First-principles data

an O vacancy with added 2 H near the interface of orthorhombic Hf0.5Zr0.5O2(100) on amorphous SiO2, 1.9 Å into the amorphous SiO2 from interface 1 by HSE06 (remark: one site in one model; shallow levels aren't counted; the passivant doesn't stay bonded at the defect; the defect moves or rebonds away from this site) => stable charge with the Fermi level at the VBM of orthorhombic Hf0.5Zr0.5O2 4 e, stable charge with the Fermi level at the CBM of orthorhombic Hf0.5Zr0.5O2 -2 e
H interstitial (H_i) near the interface, o-Hf0.5Zr0.5O2(100) on a-Al2O3, 1.4 Å into the orthorhombic Hf0.5Zr0.5O2 from interface 1, bonded to 1 O + 1 Zr at charge +1, bonded to 2 Hf + 1 Zr at charge -2 by r2SCAN (remark: one site in one model; shallow levels aren't counted) => stable charge with the Fermi level at the VBM of orthorhombic Hf0.5Zr0.5O2 1 e, stable charge with the Fermi level at the CBM of orthorhombic Hf0.5Zr0.5O2 -1 e